Simulation summary

Within DFT (PBEsol), Zr7TaC4 (P3m1) is found to have a density of electronic states g(E) within roughly 0.4 eV on either side of the Fermi level of 0.819 states/eV per atom, a Voigt–Reuss–Hill shear modulus of 50.62 GPa, a Young's modulus (Voigt–Reuss–Hill average) of 134.3 GPa, a highest phonon frequency at q = 0 for the cell used in the calculation of 609.9 1/cm, a Zr2C–Ta2C mixing energy (P-3m1 endmembers as reference) of 20.23 meV atom⁻¹ and a Poisson's ratio from the Hill-averaged bulk and shear moduli of 0.327. The neutral copper vacancy in tetragonal Al2 Cu1 Pt2 (No. 127) (30-site supercell) was studied in HSE06 hybrid DFT, where its density of electronic states g(E) within roughly 0.4 eV on either side of the Fermi level equals 0.187 states/eV per atom. A neutral In interstitial in Y4Ni2InSn4 (P-1) (33-atom cell) was studied in DFT (PBEsol), where its density of electronic states g(E) within roughly 0.4 eV on either side of the Fermi level equals 0.510 states/eV per atom. The neutral zinc vacancy (3-fold site) in monoclinic Mg1 Sc1 Zn3 (No. 11) (40-site supercell) was studied in r2SCAN meta-GGA, where its density of electronic states g(E) within roughly 0.4 eV on either side of the Fermi level equals 0.498 states/eV per atom. A neutral cobalt antisite on the tantalum site in orthorhombic Al4 Co2 Ta1 Ti1 (No. 25) (32-site supercell) was studied in DFT (PBEsol), where its density of electronic states g(E) within roughly 0.4 eV on either side of the Fermi level equals 0.588 states/eV per atom. An antimony dopant on a tin site in cubic Au4 Mg3 Sn1 (No. 229) (sublattice concentration 1/4) was studied in DFT (PBEsol), where its density of electronic states g(E) within roughly 0.4 eV on either side of the Fermi level equals 0.287 states/eV per atom. Within vdW-DF-C09, orthorhombic Ag1 Al3 In2 Ti2 (No. 47) is found to have a density of electronic states g(E) within roughly 0.4 eV on either side of the Fermi level of 0.424 states/eV per atom. Within r2SCAN+SOC, a hafnium dopant on a titanium site in cubic Cr4 Ta1 Ti1 (No. 216) (sublattice concentration 1/4) is found to have a density of electronic states g(E) within roughly 0.4 eV on either side of the Fermi level of 0.680 states/eV per atom.